As occupying Si sites at the coincidence-lattice interface of B20-structured CoSi(001) against Ti-terminated TiN(111), solute coverage 1 atom per 1.15 nm², 6:15 coincidence cell, 0° rotation, TiN strained 1.5% and -2.4% by r2SCAN (remark: not checked against measurements; an idealized interface, with no sites tried inside the TiN; the host has moments that may be an artifact; the interface was relaxed in a higher electronic state; the conductor would break within itself first) → ΔE_seg (substitutional site in bulk CoSi → TiN fracture surface, < 0 if bound) -1.51 eV